{"formula": "bare C54-TiSi2(001)", "case": "reaction Hf(NMe2)4 → C8H23HfN4* + H* (by C-H scission; Hf(NMe2)4 = tetrakis(dimethylamido)hafnium) at a full inhibitor layer of (dimethylamino)trimethylsilane (bound by SiMe3(NMe2) → SiC3H9* + C2H6N*; 1.3 per nm²), 1.57 nm² cell, gas at 10 Pa", "xc": "transition-state theory on r2SCAN+rVV10", "remark": "not checked against measurements; the slab has a lower form; with estimated vibrations", "Arrhenius activation energy of the reaction from the adsorbed state (250 °C) [eV]": 1.04, "log10 of the prefactor of the reaction from the adsorbed state in s⁻¹ (250 °C)": 8.1, "log10 of the rate constant of the reaction from the adsorbed state in s⁻¹ (250 °C)": -1.9, "log10 of the reverse rate constant in s⁻¹ (250 °C)": 7.0, "log10 of the reaction probability per collision (250 °C)": -15.2}
{"formula": "bcc Mo Σ19 (116)[1-10] symmetric tilt grain boundary containing P", "case": "one impurity atom per 0.61 nm²", "xc": "PBEsol", "remark": "only its sign in r2SCAN was checked against measurements", "Rice-Wang change in the work of separation per solute atom (negative if embrittling) (solute at its most stable site on either fracture surface) [eV]": -0.62}
{"formula": "Ca adatom on a free-standing 1H-MoS2 monolayer with a nearest-neighbour S divacancy in the top layer", "xc": "HSE06+rVV10 on r2SCAN+rVV10 geometries", "remark": "the same calculation in r2SCAN+rVV10 missed its lab check; a site away from the opening is lower", "binding energy (at its deepest site, against the free atom, positive if bound) [eV]": 4.12, "energy relative to an adatom on the pristine sheet (at its deepest site) [eV]": -2.58}
{"formula": "diamond cubic silicon", "sg": "Fd-3m", "case": "Cu_i–Al_Si pair, charge 0, atom: Cu with 1 Al at 2.37 Å and 9 Si at 2.48 to 2.85 Å, part of the defect", "xc": "HSE06 ΔSCF on r2SCAN geometries", "remark": "such values missed their lab check, which had only other elements; one k-point can split like atoms by about 0.3 eV", "core-level Cu 2p binding-energy shift (relative to interstitial Cu at charge +1) [eV]": -0.57}
{"formula": "niobium metal", "sg": "Im-3m", "case": "free-standing [110] NW (diameter 1.09 nm), 24 atoms/cell, 300 K, I ∥ wire axis", "xc": "r2SCAN", "remark": "not checked against measurements; magnetic here, unlike the bulk, perhaps spuriously; functionals differ widely on its moments; the k-mesh may miscount a channel", "ballistic conductance (Fermi level shifted by -0.2 eV) [G₀]": 9.38, "ballistic conductance (Fermi level shifted by -0.1 eV) [G₀]": 9.22, "ballistic conductance (Fermi level shifted by +0.1 eV) [G₀]": 6.47, "ballistic conductance (Fermi level shifted by +0.2 eV) [G₀]": 7.70}
{"formula": "unsupported (001) nanosheet comprising 6 cationic layers of orthorhombic Pca21-HfO2", "case": "P along c, 1 F⁻ adsorbed on the P+ surface and 1 F substituting for O on the P− surface per 26 Å²", "xc": "HSE06 on r2SCAN+rVV10 geometries", "remark": "not checked against measurements", "surface energy (mean of both faces, relative to the crystal and free HF and H2O at 0 K) [J/m2]": 1.1, "energy relative to the bulk monoclinic (P21/c) phase and free HF and H2O at 0 K [meV per cation]": 365.5, "energy of the crystal that it was cut from relative to the bulk monoclinic (P21/c) phase [meV per cation]": 72.4, "vacuum level at the polarization's positive face minus that at its negative face [eV]": -0.93}
{"formula": "the aqueous cleavage of the B-O bond of B(OH)F-OSi(OH)3 (a cluster model of borosilicate glass) by acid hydrolysis with H3O⁺", "case": "3 further explicit waters, etchant at 1 mol/L, an alternative to the lowest path found, associative path", "xc": "PBE0-D3(BJ)/SMD//B3LYP-D4", "remark": "this method missed its lab check; probably too high, as the hydronium must stay beside the bond", "Gibbs energy barrier at 25 °C (largest rise from the reactants or any minimum reached first) [kJ/mol]": 62.1}
{"formula": "O segregant at the coincidence interface between Ir(111) and β-Si3N4(0001)", "case": "interfacial solute density of one atom per 1.60 nm², 25:3 surface cells in coincidence at 30°, Si3N4 side strained by 3.2% and 3.2%", "xc": "r2SCAN", "remark": "not checked against measurements; an idealized interface, with no sites tried inside the Si3N4", "segregation energy from a substitutional site in bulk Ir (negative if bound) (most stable site) [eV]": -3.92}
{"formula": "P at the Cu/TaN coincidence phase boundary, (111) plane of Cu against the Ta-terminated (0001) plane of WC-type TaN", "case": "interfacial solute density of one atom per 0.66 nm², 4:3 surface cells in coincidence at 30°, TaN side strained by -0.6% and -0.6%", "xc": "r2SCAN", "remark": "this method missed its lab check; an idealized interface, with no sites tried inside the TaN; the host has moments that may be an artifact; the conductor would break within itself first", "Rice-Wang change in the work of separation per solute atom (negative if embrittling) (solute on the Cu fracture surface) [eV]": -0.21, "change in the work of separation per area (solute on the Cu fracture surface) [J/m²]": -0.05}
{"formula": "wurtzite-structure Zn0.67Mg0.33O with 2.08% cation-site occupancy by tin and 2.08% charge-compensating metal-site vacancies", "case": "fully relaxed, single Zn30Mg16SnO48 SQS", "xc": "r2SCAN+rVV10", "remark": "not checked against measurements", "lattice constant a [Å]": 3.265, "lattice constant c [Å]": 5.086}
{"formula": "clean (110) face of GaAs", "case": "reaction SiH4(g) → SiH3* + H* (dissociative adsorption; SiH3 goes to the As atom and H to the Ga atom) at two top atoms that surface each other across a trough (bare Ga and bare As), 1.35 nm² surface cell", "xc": "ωB97M-V//r2SCAN+rVV10", "remark": "not checked against measurements", "adsorption energy before reaction (negative if bound) [eV]": -0.38, "reaction energy (from the separated reactants to the product) [eV]": -0.28}
{"formula": "a free-standing (001) film of 2 cation layers cut from polar orthorhombic (Pca21) ZrO2", "case": "polar axis c, in-plane lattice relaxed, with areas as cut, bare, faces named by its polarization as cut", "xc": "r2SCAN+rVV10", "remark": "this method missed its lab check; the film left that phase as it relaxed, and what it became depends on the search", "change from the bulk in the spacing between cation layers 1 and 2 (counted from the polarization's positive face) [%]": -5.0}
{"formula": "SiH2Cl2 on clean GaN(10-10)", "case": "coverage 1.01 × 10¹⁴ cm⁻², molecular state", "xc": "r2SCAN+rVV10", "remark": "at best metastable, as a reacted form is lower in r2SCAN+rVV10", "deformation energy of the surface [eV]": 0.02, "deformation energy of the adsorbate [eV]": 0.03, "interaction energy of the deformed adsorbate and surface [eV]": -0.80, "nonlocal dispersion term of the adsorption energy [eV]": -0.33, "zero-point energy change on adsorption [eV]": 0.02, "highest harmonic wavenumber of the adsorbate [cm-1]": 2320}
{"formula": "wurtzite AlN with 16.7% Lu on the cation sublattice", "case": "(0001) thin film under +3% biaxial strain, one quasirandom Al40Lu8N48 supercell", "xc": "LDA", "remark": "not checked against measurements", "lattice constant a [Å]": 3.284, "lattice constant c [Å]": 4.855}
{"formula": "isolated Ta adatom on C40-type TaSi2(10-11) with Si termination", "case": "outermost atoms shifted to the lowest-energy configuration found without enlarging the as-cut cell", "xc": "r2SCAN", "remark": "this method missed its lab check on pure metals' adatoms; its lowest form is Ta on Si's site plus Si adatom; a lower path may exist", "saddle-point energy relative to the unreconstructed defect (across [010]) [eV]": 1.60}
{"formula": "gas-phase negative ion formation via e⁻ + RhH2Cl → RhHCl + H⁻", "xc": "ωB97M-V//ωB97X-D3(BJ)", "remark": "not checked against measurements; a species has a lower, rearranged form", "thermochemical threshold energy at 0 K [eV]": 1.88}
{"formula": "one Au atom on free-standing monolayer 1H-MoS2 with one S vacancy in the top face, under 4% biaxial tensile strain", "case": "as adsorbed, incident from above, supercell with 80 atoms in the sheet", "xc": "HSE06+rVV10 on r2SCAN+rVV10 geometries", "highest filled level relative to the vacuum (on the atom's side) [eV]": -5.77, "lowest empty level relative to the vacuum (on the atom's side) [eV]": -4.98}
{"formula": "BaS(g) + e⁻ → Ba(g) + S⁻(g)", "xc": "B2GP-PLYP-D3(BJ)//ωB97X-D3(BJ)", "remark": "not checked against measurements", "thermochemical threshold energy at 0 K [eV]": 2.41}
{"formula": "α-V2O5", "sg": "Pmmn", "xc": "r2SCAN+rVV10//rev-vdW-DF2", "remark": "not checked against measurements; has imaginary modes", "formation energy [eV/atom]": -2.5, "measured": "formation enthalpy = -373 kcal/mol (298 K)"}
{"formula": "gas-phase reaction SrCp2 + HF → SrCpF + CpH", "xc": "CCSD(T)//PBE0-D3(BJ)", "remark": "not checked against measurements; the saddle lies below the separated products; the reactants first form a complex; the barrier from the reactants' complex may be much higher", "activation enthalpy at 298 K (one step, from separated reactants) [kJ/mol]": -31.4}
{"formula": "w-aluminum nitride", "case": "point defect O_i, defects of charge -2 at 1×10²⁰ cm⁻³, no scattering by free electrons or holes, mean over crystal directions", "xc": "r2SCAN + T-matrix and Boltzmann transport", "remark": "this method missed its lab check on dopants that give free carriers; the defect's scattering is probably a little low", "lattice thermal conductivity at 300 K (free paths limited by boundaries to 20 nm) [W/(m K)]": 25.4, "lattice thermal conductivity at 300 K (free paths limited by boundaries to 100 nm) [W/(m K)]": 47.2, "lattice thermal conductivity at 300 K (free paths limited by boundaries to 1000 nm) [W/(m K)]": 72.4}
{"formula": "e + CH2=CHCN → CHCHCN + H+ + 2e (dissociative ionization, gas phase)", "case": "parent molecule: acrylonitrile", "xc": "B2GP-PLYP-D3(BJ)//ωB97X-D3(BJ)", "remark": "this method's mean absolute error is over its lab check's limit", "thermochemical threshold energy at 0 K [eV]": 18.37}
{"formula": "amorphous In-Ga-Zn oxide (In:Ga:Zn = 2:1:3)", "case": "metal atom (of those within 4 Å) whose 1s level changes most at interstitial H (charge +1)", "xc": "LAK ΔSCF on r2SCAN geometries", "remark": "not checked against measurements; a learned potential made the glass; without the cell's charged background, about 0.2 eV higher per unit of positive charge", "core-level In 3d binding-energy shift (relative to its element's mean in the defect-free film, mean over 4 sites where that is In) [eV]": 0.10, "core-level In 3d binding-energy shift (relative to its element's mean in the defect-free film, lowest of 4 sites where that is In) [eV]": -0.53, "core-level In 3d binding-energy shift (relative to its element's mean in the defect-free film, highest of 4 sites where that is In) [eV]": 0.57}
{"formula": "gas-phase dissociative ionization e⁻ + AlMe3(AsH3) → AlMe2(AsH3) + CH3⁺ + 2 e⁻", "xc": "r2SCAN-D4//ωB97X-D3(BJ)", "remark": "not checked against measurements", "thermochemical threshold energy at 0 K [eV]": 13.37}
{"formula": "e + LuO → Lu+ + O- + e (ion-pair production, gas phase)", "xc": "PBE0-D3(BJ)//ωB97X-D3(BJ)", "remark": "not checked against measurements", "thermochemical threshold energy at 0 K [eV]": 10.89}
{"formula": "a single Ru adatom on Co(0001) with Sb in a quarter of its top layer", "xc": "r2SCAN+rVV10", "remark": "this method missed its lab check on metal adatoms; the adatom is metastable, as it's lower once it enters or rearranges the surface; the added element's arrangement is assumed", "adsorption energy from the free atom (negative if bound) [eV]": -4.572}
{"formula": "reaction IrCp(CO)2(g) → Ir(s) + 19/4 C(s) + CO2(g) + 5/4 CH4(g)", "xc": "r2SCAN+rVV10//rev-vdW-DF2", "remark": "this method missed its lab check, putting depositions too far uphill", "electronic reaction energy [eV]": -3.79, "reaction free energy with each gas at 1 bar (200 °C) [eV]": -4.25, "reaction free energy with each gas at 1 bar (300 °C) [eV]": -4.34, "reaction free energy with each gas at 1 bar (400 °C) [eV]": -4.42}
{"formula": "O vacancy near the amorphous HfO2/amorphous InGaZnO4 interface", "case": "d = 6.5 Å from interface 2 into a-InGaZnO4, first shell 1 Ga / 1 In / 1 Zn", "xc": "HISS", "remark": "one site in one model; a nearby site is lower; a lower state of another sort isn't counted; a lower structure may be missing; the same calculation in HSE06 missed its lab check", "effective correlation energy U (charge +1) [eV]": -1.12}
{"formula": "GeAsSe", "sg": "Pnna", "case": "interstitial F", "xc": "DD-RSH-CAM", "remark": "a lower state may be missing; this method missed its lab check", "highest stable charge [e]": 1, "lowest stable charge [e]": -1}
{"formula": "amorphous SiO2 with 4.1 Si-CH3 per nm²", "case": "etch step (*O)2Si(CH3)2 + HF(g) + HF(g) → (*O)2SiF(CH3) + CH4(g) + HF(g) (HF replacing CH3, with a second HF as the proton's relay), at the Si that starts bonded to O at 1.64, O at 1.65, C at 1.84 and C at 1.85 Å, whose 1.85 Å bond breaks, 1.45 nm² cell", "xc": "r2SCAN+rVV10", "remark": "not checked against measurements; one patch of a glass that a learned potential made; one site of one small amorphous model", "co-adsorption energy of both molecules before reaction (negative if bound) [eV]": -0.95, "reaction energy (from the separated reactants to the separated products, at the best site found) [eV]": -2.34}
{"formula": "clean β-Si3N4(0001) slab", "case": "C atom (in C2H5Zn; bonded to 3 H and C) of reacted ZnEt2 (split into C2H5Zn (on N and Si) and C2H5 (on Si)), adsorbed at an areal density of 0.67/nm²", "xc": "r2SCAN ΔSCF on r2SCAN+rVV10 geometries", "remark": "its lab check passed, but had no case like this; the surface is metastable, as it has a lower form; other products may be lower", "core-level C 1s binding energy (from the vacuum level of the adsorbate-free surface, calibrated to one measured line) [eV]": 290.28}
{"formula": "the reaction CH3CHI* → CH3CH* + I* on Cu(111)", "xc": "harmonic transition-state theory on RPBE//rev-vdW-DF2", "log10 of the forward rate constant in s⁻¹ (200 °C)": 11.5, "log10 of the forward rate constant in s⁻¹ (300 °C)": 11.8, "log10 of the forward rate constant in s⁻¹ (400 °C)": 12.0, "log10 of the backward rate constant in s⁻¹ (300 °C, per site at unit coverages)": 5.2}